perovskite SrTiO3, (111) film clamped to the lattice of SrRuO3, space group R3c by DFT-PBEsol (remark: not checked against measurements) -> wavenumber of the lowest-lying optic mode at the Brillouin-zone centre (20-atom cell, no LO–TO splitting) 32 cm-1, frequency of the highest zone-center optical mode (20 atoms per cell, no LO/TO splitting) 819 cm-1
amorphous SiO2 with 4.1 OH/nm², reaction O-H* + Hf(NO3)4 → O-Hf(NO3)3* + HNO3 at a full inhibitor layer of bis(dimethylamino)dimethylsilane (bound by SiMe2(NMe2)2 + H* → SiC4H12N* + C2H7N; 2.1 per nm²), less one molecule per cell,, 1.45 nm² supercell, gas pressure 10 Pa by transition-state theory on rev-vdW-DF2//r2SCAN+rVV10 (remark: not checked against measurements; one patch of a glass that a learned potential made; the reference layer relaxed to a lower form; the slab has a lower form; with estimated vibrations) -> log10(r_net / s⁻¹) per site at 150 °C, competing reactions neglected 0.6, log10(r_net / s⁻¹) per site at 250 °C, competing reactions neglected 0.2, log10(r_net / s⁻¹) per site at 350 °C, competing reactions neglected -0.3
amorphous HfO2 with 6.7 OH/nm², reaction OH* + CF3COOH → O2CCF3* + H2O, 1.19 nm² supercell, gas pressure 10 Pa by transition-state theory on rev-vdW-DF2//r2SCAN+rVV10 (remark: this method missed its lab check on sticking probabilities; an upper limit; no saddle was found; one patch of a glass that a learned potential made; with estimated vibrations) -> log10 of the reactive uptake coefficient at 250 °C 0.0
Mo(110) with a (2×1) overlayer of 0.5 ML O in threefold hollow sites, reaction Hf(NMe2)4 → Hf(NMe2)3* + NMe2* (Hf(NMe2)4 = tetrakis(dimethylamido)hafnium), 1.12 nm² supercell by optB88-vdW//r2SCAN+rVV10 (remark: r2SCAN+rVV10 missed its lab check on barriers; from a constrained structure, not a true saddle) -> transition-state level, with the zero of energy at the separated reactants 0.06 eV
complex of Ni(CH2CHCH2)(SiH3) with CH3CHCH2 resulting from gas-phase silyl group transfer between Ni(CH2CHCH2)2 and SiH4, total electron spin 0 by ωB97X-D3(BJ) -> entropy with respect to the infinitely separated reactants (298 K, 1 bar) -128.0 J/(mol K), C···Si separation in the shorter of the additional bonds joining the reactants 2.60 angstrom, C–Si Mayer bond order (shorter extra bond linking the reactants) 0.30, C–Si bond length for the longer additional bond between the two reactants 2.77 angstrom, bond order (Mayer) of the longer extra carbon–silicon bond joining the two reactants 0.20, Hirshfeld group charge Q of the atoms originating from the first reactant 0.06 e
polar orthorhombic (Pca21) ZrO2 with Sc on 12.5% of the cation sites and F on 6.25% of the anion sites, zero stress, single Zr28Sc4O60F4 SQS, homogeneous polarization switching via the tetragonal phase by r2SCAN+rVV10 (remark: this method missed its lab check; real films switch at far lower fields) -> forward intrinsic coercive field (maximum-slope estimate from the switching path) 13.8 MV/cm, E_c,int from the path's maximum slope, backward direction 12.0 MV/cm
H-passivated Si(111) slab, one H per top Si atom, with 10.4 H per square nanometre adsorbed on it, 1.15 nm² surface cell by r2SCAN+rVV10 (remark: a rebuilt layer, which a real surface needn't reach; from a provisional projection) -> ⟨ICOHP⟩ of intact Si–Si back bonds, before modification, surface Si sites taking up 1 added H -5.54 eV, post-modification mean ICOHP of surviving Si-Si back bonds at surface Si bonded to 1 added H -5.59 eV
reaction CHCO* + O* → CCO* + OH* on the Cu(111) surface by optB88-vdW//rev-vdW-DF2 (remark: the same calculation in rev-vdW-DF2 missed its lab check) -> ΔE‡ from the separately adsorbed reactants 0.56 eV
amorphous indium gallium zinc oxide with an atomic ratio of In:Ga:Zn = 3:1:2, O atom (bonded to 1 In, 1 Ga and 1 Zn; 3.87 Å from the defect) at an O vacancy holding one H (charge +1; as H on metal; the missing O was bonded to 3 In and 1 Zn; nearest metals Zn at 1.7 Å, In at 2.2 Å, In at 2.5 Å, In at 2.6 Å and In at 3.4 Å) by DFT (r2SCAN) (remark: not checked against measurements; a learned potential made the glass; includes a lasting rearrangement of the glass; without the cell's charged background, about 0.2 eV higher per unit of positive charge; with the core hole its sign may differ) -> initial-state O 1s binding energy relative to the average for oxygen in the defect-free film -0.09 eV, O 1s BE shift (initial state only, same atom, defective minus pristine) 0.14 eV
L12 MgAg3 (Pm-3m), (001) top surface, current in that plane and perpendicular to [100], single crystal with fully diffuse surfaces by r2SCAN + a Boltzmann size-effect model (remark: not checked against measurements; its bulk resistivity comes from a calculation that missed its lab check) -> resistivity of a 5 nm wide square wire at 295 K 19.8 μΩ·cm, resistivity of a 10 nm wide square wire at 295 K 11.3 μΩ·cm, resistivity of a 20 nm wide square wire at 295 K 7.04 μΩ·cm
aluminum nitride (P63mc, #186), WZ, [0001] tension, other σ_ij = 0 by DFT (r2SCAN) -> d(Al–N) of the most stretched bond at tensile strain ε = 0% 1.899 angstrom, d(Al–N) of the most stretched bond at tensile strain ε = 1% 1.907 angstrom, d(Al–N) of the most stretched bond at tensile strain ε = 2.5% 1.922 angstrom, d(Al–N) of the most stretched bond at tensile strain ε = 5% 1.953 angstrom, d(Al–N) of the most stretched bond at tensile strain ε = 7.5% 1.991 angstrom, d(Al–N) of the most stretched bond at tensile strain ε = 10% 2.036 angstrom
B-niobium(V) oxide (C2/c, #15), sulfur incorporated on the oxygen sublattice (S_O), 8f site, 2-fold Nb coordination, ⟨d⟩ = 1.94 Å by DFT (r2SCAN) -> r_min(S–O), charge state q = +6 1.48 angstrom, S dopant offset from the lattice site at q = +6 1.63 angstrom, r_min(S–O), charge state q = +4 1.56 angstrom, S dopant offset from the lattice site at q = +4 1.54 angstrom, r_min(S–Nb), charge state q = 0 2.19 angstrom, S dopant offset from the lattice site at q = 0 0.42 angstrom
an isolated pair of neutral P and Nb atoms, lowest electronic state found, head-on collision, by centre-of-mass energy by scalar-relativistic r2SCAN (remark: not checked against measurements) -> r_min(E = 1000 eV) 0.527 angstrom, r_min(E = 3000 eV) 0.3549 angstrom
regular zinc-oxygen bond near the interface of amorphous Al2O3 on amorphous InGaZn4O7, 0.1 Å into the amorphous InGaZn4O7 from interface 2, total charge 0, reaction: Zn-O + H2O → Zn-OH + H-O by hybrid DFT (HSE06) (remark: one path at one site in one model; the bonds that change differ from those named; an end point may not be fully relaxed; more than one step, with one saddle converged; not checked against measurements) -> transition-state energy relative to the isolated neutral site and gas-phase H2O 1.58 eV
interstitial Li in amorphous SnO2, +1 charge state, average over supercells by DFT (r2SCAN) (remark: not checked against measurements; a learned potential made the glass; may be too low, as a lower state was found) -> energy barrier to migrate 10 Å from the most stable site 1.80 eV
an isolated pair of neutral Pd and Ag atoms, lowest electronic state found, head-on collision, by centre-of-mass energy by scalar-relativistic ωB97M-V (remark: not checked against measurements) -> r_min(E = 1 eV) 2.066 angstrom, r_min(E = 3 eV) 1.930 angstrom, r_min(E = 10 eV) 1.711 angstrom, r_min(E = 30 eV) 1.473 angstrom, r_min(E = 100 eV) 1.194 angstrom, r_min(E = 300 eV) 0.939 angstrom